Computed values

Crystal, Symmetry, Case, Functional, Remark, Result
Si, "Fd-3m, #227", "ordered alloy with N substituting for 1 of 16 Si atoms, cell formula Si15N, SG R3m, charge 0, shear plane (111), shear direction [11-2], other σ_ij = 0", r2SCAN, "the cell distorts with no load, and only one orientation of that was followed", separation of the neighboring silicon atoms pulled apart most when sheared to 14% strain 2.363 angstrom; separation of the neighboring silicon atoms pulled apart most when sheared to 15.8% strain 2.367 angstrom; separation of the neighboring silicon atoms pulled apart most when sheared to 16.2% strain 2.371 angstrom
an S vacancy near the interface of amorphous HfO2 on monolayer MoS2, -, "1.5 Å into the monolayer MoS2 from interface 1, total charge +2, reaction: H in the S vacancy + H on a nearby anion → the vacancy + H2", HISS, one path at one site in one model; the H2 is bound to the site; not checked against measurements, activation barrier in the forward direction 0.39 eV; barrier height for the reverse reaction 0.15 eV; reaction energy 0.25 eV
"tungsten-doped Zn2SnO4 (P4122) (W on 3.12% of Zn sites, 7.7 × 10²⁰ W atoms per cm³)", -, "periodic supercell, dopant charge state q = 0, site next to 6 O, undoped r2SCAN cell parameters, site point group 2, SOC not included", r2SCAN, not checked against measurements, W contribution to the conduction band minimum 3.9 %; energy of the minority-spin conduction band edge relative to the majority-spin edge 0.050 eV
"hydrogenated amorphous silicon, with 10% H (modelled as H12Si108)", -, "reaction Si-H + NH3 → Si-NH2 + H2 of one molecule with one Si-H bond, at one 1.51 Å bond picked for a low product, with the attacked Si bonded to 1 H and 3 Si, and the leaving H to 1 Si, in the product", r2SCAN+rVV10, a learned potential made the glass, Bader charge on the attacked Si atom 0.76 e; Bader charge on the N atom of the molecule -1.58 e
"monoclinic HfO2(-111) with a hydroxylated surface of 2.3 μ1-OH and 2.3 bridging OH per nm², in which 4.6 OH per nm² were replaced by F", -, "recoil ejection of Hf from the surface, θ = 0° kick along the outward normal to Hf, anchored by 5 Hf-O and 2 Hf-F bonds, 1.19 Å below the highest atom, 1.31 nm² cell, 0 K", HSE06 on r2SCAN geometries, not checked against measurements, frozen-geometry removal energy E_rem of neutral Hf 25.67 eV
"short-circuited Pt/PbTiO3/Pt heterostructure (tetragonal P4mm film, all layers (001)-oriented)", -, "17 cation planes (PbO termination), fcc Pt in-plane strained to match the film, abrupt single-domain, top-side terminal cations entirely replaced by Ba, P up with the top interface on its head side", TASK on r2SCAN+rVV10 geometries, "the same calculation in HSE06 missed its lab check; carriers spilled into the film in r2SCAN+rVV10, so barriers and fields reflect a pinned band edge, not the interface", E_C − E_F at the interface that the polarisation points away from 1.43 eV; n-type Schottky barrier with polarisation pointing towards the interface 0.00 eV; hole barrier height for polarization directed away from the interface 1.07 eV; depth of the valence-band maximum below the electrode Fermi level (P toward the interface) 2.50 eV
"initially bare Al(111), then modified (added Cl: 14.5 per nm²)", -, "recoil ejection of Cl from the surface, kick along the outward normal to the Cl atom, which has 1 Cl-Al bond to the surface and is outermost, 0.83 nm² cell at 0 K, one trajectory after a recoil of 4.307 eV", r2SCAN molecular dynamics, -, increase in potential energy at t = 10.69 fs 0.65 eV; increase in potential energy at t = 23.99 fs 1.64 eV; increase in potential energy at t = 41.52 fs 2.38 eV; increase in potential energy at t = 165.02 fs 2.29 eV; increase in potential energy at t = 212.95 fs 1.79 eV; increase in potential energy at t = 229.14 fs 1.36 eV
the aqueous equilibrium [TiO(OH)4]²⁻ + C6H6O ⇌ [TiO(C6H5O)(OH)3]²⁻ + H2O, -, "ligand, in any protonation state: phenolate", ωB97M-V/SMD//B3LYP-D4 with 12 explicit outer waters, "not checked against measurements, and ωB97M-V/SMD's mean absolute error on binding constants is 2.5 log units", log K at 25 °C 1.4; Δ_rG° at 25 °C -8.2 kJ mol⁻¹